Simulation summary

## a bilayer of α-In2Se3 (fourfold side up) on α-In2Se3 (fourfold side down) in AbBcA BaCcB stacking, at +2% biaxial strain, sites lettered from the bottom, anions in capitals
rev-vdW-DF2 results
remark: not checked against measurements
electrostatic potential step (vacuum above minus below): 32.9 mV
interlayer shear mode of rigid layers: 13.5 cm-1
interlayer breathing mode of rigid layers: 22.2 cm-1
mean electrostatic potential at the upper layer's atoms minus the lower's: 33.7 mV

## parallel-aligned InSe homobilayer with AbbA-BccB stacking order, under a vertical pressure of 1 GPa, sites lettered from the bottom, anions in capitals
optB86b-vdW results
remark: not checked against measurements
electrostatic potential step (vacuum above minus below): -12.7 mV
interlayer shear mode of rigid layers: 16.4 cm-1
interlayer breathing mode of rigid layers: 29.2 cm-1
mean electrostatic potential at the upper layer's atoms minus the lower's: -13.4 mV

## AbA BaB configuration of single-layer MoSSe atop single-layer WSe2 with the Se face of the Se-Mo-S sandwich in contact, sites lettered from the bottom, anions in capitals, strained to a common lattice
rev-vdW-DF2 results
remark: not checked against measurements
electrostatic potential step (vacuum above minus below): -775.5 mV
interlayer shear mode of rigid layers: 18.3 cm-1
interlayer breathing mode of rigid layers: 30.6 cm-1

## parallel bilayer of GaSe-type AlTe on InSe in AbbA BccB stacking, sites lettered from the bottom, anions in capitals, strained to a common lattice
HSE06-D3(BJ) on r2SCAN+rVV10 geometries results
remark: not checked against measurements
electrostatic potential step (vacuum above minus below): 78.8 mV

## AbA-BcB-CbC-BcB-stacked 4-layer WSe2, sites lettered from the bottom, anions in capitals
HSE06-D3(BJ) on r2SCAN+rVV10 geometries results
remark: not checked against measurements
electrostatic potential step (vacuum above minus below): -45.7 mV
out-of-plane 2D polarization (positive upward): -0.405 pC/m

## monolayer SnS2 on monolayer GaSe in antiparallel AbbA BaC stacking, sites lettered from the bottom, anions in capitals, strained to a common lattice
HSE06-D3(BJ) on r2SCAN+rVV10 geometries results
remark: not checked against measurements
electrostatic potential step (vacuum above minus below): -46.5 mV

## two-layer ZrSe2 with antiparallel alignment and atomic planes ordered AbC AcB from bottom to top, sites lettered from the bottom, anions in capitals
r2SCAN+rVV10 results
remark: not checked against measurements
electrostatic potential step (vacuum above minus below): 64.2 mV
mean electrostatic potential at the upper layer's atoms minus the lower's: 54.2 mV
electron transfer from the lower layer to the upper: -1.49 ×10¹² cm⁻²

## a bilayer of H-WSTe (S-W-Te from the bottom) on WSe2 midway between AbA BcB and AbA CaC stacking, sites lettered from the bottom, anions in capitals, strained to a common lattice
optB86b-vdW results
remark: not checked against measurements
electrostatic potential step (vacuum above minus below): 1345.8 mV